DFT results

| Compound | Symmetry | System | Theory | Remark | Result |
|---|---|---|---|---|---|
| ferroelectric LiNbO3 | R3c | Cr on Nb's site, with the pure elements as reservoirs | HSE06 hybrid DFT | a hybrid suits this metal reservoir poorly; not checked against measurements | defect formation energy with EF halfway between the VBM and CBM 4.41 eV; lowest-formation-energy charge state at midgap -2 e; defect formation energy at the valence band maximum (q = +1) 3.43 eV; defect formation energy at the valence band maximum (q = 0) 5.30 eV; defect formation energy at the valence band maximum (q = -1) 7.37 eV; defect formation energy at the valence band maximum (q = -2) 9.64 eV |
| cubic diamond (C) | - | erbium substitutional, using elemental reference phases for the atomic chemical potentials | r2SCAN with HSE06 band edges | not converged with the cell's size; the guest's 4f shell is frozen; not checked against measurements | defect formation energy with EF halfway between the VBM and CBM 15.80 eV; lowest-formation-energy charge state at midgap -1 e |
| ordered Ga0.125Al0.875N | Cm | silicon-for-gallium substitution (Si_Ga), ordered structure, atoms exchanged with the bulk elements | r2SCAN with HSE06 band edges | not checked against measurements | defect formation energy with EF halfway between the VBM and CBM -1.40 eV; lowest-formation-energy charge state at midgap 1 e |
| wurtzite ZnO | P63mc | interstitial Ta, with the pure elements as reservoirs | r2SCAN with HSE06 band edges | a lower state may be missing; an unsure finite-size correction; not checked against measurements | defect formation energy with EF halfway between the VBM and CBM -1.39 eV; lowest-formation-energy charge state at midgap 5 e |
| 2H-tungsten diselenide | - | germanium-for-selenium substitution (Ge_Se), atoms exchanged with reservoirs of the pure elements | rev-vdW-DF2 with HSE06 band edges | not checked against measurements | defect formation energy with EF halfway between the VBM and CBM 2.70 eV; lowest-formation-energy charge state at midgap -1 e |
| ordered Hf0.5Zr0.5O2 | P21 | boron-for-zirconium substitution (B_Zr), ordered structure, atoms exchanged with the bulk elements | r2SCAN with HSE06 band edges | not checked against measurements | defect formation energy with EF halfway between the VBM and CBM 5.58 eV; lowest-formation-energy charge state at midgap -1 e |
| YAG (yttrium aluminum garnet) | - | zinc interstitial (Zn_i), atoms exchanged with reservoirs of the pure elements | rev-vdW-DF2 with HSE06 band edges | a lower state may be missing; not checked against measurements | defect formation energy with EF halfway between the VBM and CBM 3.33 eV; lowest-formation-energy charge state at midgap 2 e |
| CuAu-ordered Ga0.5Al0.5As | P-4m2 | germanium-for-gallium substitution (Ge_Ga), ordered structure, atoms exchanged with the bulk elements | r2SCAN with HSE06 band edges | not checked against measurements | defect formation energy with EF halfway between the VBM and CBM 1.19 eV; lowest-formation-energy charge state at midgap 1 e |
| diamond cubic silicon | Fd-3m | copper interstitial (Cu_i), atoms exchanged with reservoirs of the pure elements | r2SCAN with HSE06 band edges | a lower state may be missing | defect formation energy with EF halfway between the VBM and CBM 1.44 eV; lowest-formation-energy charge state at midgap 1 e |
| zinc blende Ge0.5Si0.5 | - | rhodium-for-germanium substitution (Rh_Ge), atoms exchanged with reservoirs of the pure elements | r2SCAN with HSE06 band edges | not checked against measurements | defect formation energy with EF halfway between the VBM and CBM 0.39 eV; lowest-formation-energy charge state at midgap 0.00 e |
| rutile titania | - | manganese interstitial (Mn_i), under the most favourable growth conditions for the dopant, Δμ_Mn = -0.65 eV relative to the elemental phase | r2SCAN with HSE06 band edges | a lower state may be missing; not checked against measurements | defect formation energy with EF halfway between the VBM and CBM -2.86 eV |
| alpha-antimony tritelluride | - | titanium-for-antimony substitution (Ti_Sb), atoms exchanged with reservoirs of the pure elements | HSE06 hybrid DFT | an unsure finite-size correction; a hybrid suits this metal reservoir poorly; not checked against measurements | defect formation energy with EF halfway between the VBM and CBM -1.89 eV; lowest-formation-energy charge state at midgap 0.00 e; defect formation energy at the valence band maximum (q = 0) -1.89 eV |
| rutile stannic oxide | P42/mnm | molybdenum-for-tin substitution (Mo_Sn), atoms exchanged with reservoirs of the pure elements | rev-vdW-DF2 with HSE06 band edges | not checked against measurements | defect formation energy with EF halfway between the VBM and CBM -2.01 eV; lowest-formation-energy charge state at midgap 2 e |
| WO3 | P21/c | F on O's site, on the 4e site with 2 W neighbours at a mean 1.91 Å, with the pure elements as reservoirs | r2SCAN with HSE06 band edges | not checked against measurements | defect formation energy with EF halfway between the VBM and CBM -2.25 eV; lowest-formation-energy charge state at midgap 1 e |
| ordered In0.125Al0.875N | Cm | carbon-for-nitrogen substitution (C_N), chemically ordered alloy, 2a site, 4 Al neighbors, mean bond length 1.92 Å, elemental reservoirs | r2SCAN with HSE06 band edges | not checked against measurements | defect formation energy with EF halfway between the VBM and CBM 4.15 eV; lowest-formation-energy charge state at midgap -1 e |
| α-stannous oxide | - | cadmium-for-tin substitution (Cd_Sn), atoms exchanged with reservoirs of the pure elements | HSE06 hybrid DFT | an unsure finite-size correction; not checked against measurements | defect formation energy with EF halfway between the VBM and CBM 0.54 eV; lowest-formation-energy charge state at midgap 0.00 e; defect formation energy at the valence band maximum (q = 0) 0.54 eV |
| zirconium orthosilicate | I41/amd | bromine-for-oxygen substitution (Br_O), atoms exchanged with reservoirs of the pure elements | r2SCAN with HSE06 band edges | not converged with the cell's size; not checked against measurements | defect formation energy with EF halfway between the VBM and CBM 6.54 eV; lowest-formation-energy charge state at midgap 1 e |
| arsenic(III) selenide | C2/m | silicon interstitial (Si_i), atoms exchanged with reservoirs of the pure elements | r2SCAN+rVV10 with HSE06 band edges | a lower state may be missing; not checked against measurements | defect formation energy with EF halfway between the VBM and CBM 0.42 eV; lowest-formation-energy charge state at midgap 2 e |
| beta-silicon nitride | - | magnesium interstitial (Mg_i), atoms exchanged with reservoirs of the pure elements | rev-vdW-DF2 with HSE06 band edges | a lower state may be missing; not checked against measurements | defect formation energy with EF halfway between the VBM and CBM 2.10 eV; lowest-formation-energy charge state at midgap 2 e |
| zinc blende gallium(III) arsenide | F-43m | sulfur-for-arsenic substitution (S_As), atoms exchanged with reservoirs of the pure elements | HSE06 hybrid DFT | not checked against measurements | defect formation energy with EF halfway between the VBM and CBM -0.17 eV; lowest-formation-energy charge state at midgap 1 e; defect formation energy at the valence band maximum (q = +1) -0.85 eV |
| YAl3N4 | Cm | fluorine-for-nitrogen substitution (F_N), chemically ordered alloy, 2a site, 4 Al neighbors, mean bond length 2.02 Å, elemental reservoirs | rev-vdW-DF2 with HSE06 band edges | not checked against measurements | defect formation energy with EF halfway between the VBM and CBM -2.38 eV; lowest-formation-energy charge state at midgap 2 e |
| ordered In0.75Al0.25As | P-43m | ruthenium-for-indium substitution (Ru_In), ordered structure, atoms exchanged with the bulk elements | rev-vdW-DF2 with HSE06 band edges | not checked against measurements | defect formation energy with EF halfway between the VBM and CBM 1.83 eV; lowest-formation-energy charge state at midgap 1 e |
| LiNbO3-type lithium tantalate | - | boron-for-tantalum substitution (B_Ta), atoms exchanged with reservoirs of the pure elements | HSE06 hybrid DFT | a hybrid suits this metal reservoir poorly; not checked against measurements | defect formation energy with EF halfway between the VBM and CBM 5.51 eV; lowest-formation-energy charge state at midgap -2 e; defect formation energy at the valence band maximum (q = -2) 10.99 eV |
| dicopper oxide | Pn-3m | arsenic-for-copper substitution (As_Cu), atoms exchanged with reservoirs of the pure elements | rev-vdW-DF2 with HSE06 band edges | not checked against measurements | defect formation energy with EF halfway between the VBM and CBM 1.22 eV; lowest-formation-energy charge state at midgap -1 e |